{"compound": "Zr6IrN4", "space_group": "Cmcm", "method": "DFT-HSE06", "calculated band gap with spin-orbit coupling [eV]": 0.00}
{"compound": "TaRh9Sn2 intermetallic", "space_group": "P4/mmm, no. 123", "method": "DFT-r2SCAN", "calculated band gap with spin-orbit coupling [eV]": 0.00}
{"compound": "Y3PtCu3 intermetallic", "space_group": "Imm2, no. 44", "method": "DFT-r2SCAN", "calculated band gap with spin-orbit coupling [eV]": 0.00}
{"compound": "barium hafnium antimonide BaHfSb2", "space_group": "R-3m, no. 166", "method": "r2SCAN+rVV10", "calculated band gap with spin-orbit coupling [eV]": 0.00}
{"compound": "HfNbGeC", "space_group": "P-3m1, no. 164", "method": "DFT-r2SCAN", "calculated band gap with spin-orbit coupling [eV]": 0.00}
{"compound": "MnPd4Pt intermetallic", "space_group": "P2/m, no. 10", "method": "DFT-r2SCAN", "calculated band gap with spin-orbit coupling [eV]": 0.00}
{"compound": "hafnium zinc carbide Hf2Zn2C", "space_group": "R-3m, no. 166", "method": "DFT-r2SCAN", "calculated band gap with spin-orbit coupling [eV]": 0.00}
{"compound": "Sr2Sn2As2P", "space_group": "C2/m, no. 12", "method": "r2SCAN+rVV10", "calculated band gap with spin-orbit coupling [eV]": 0.00}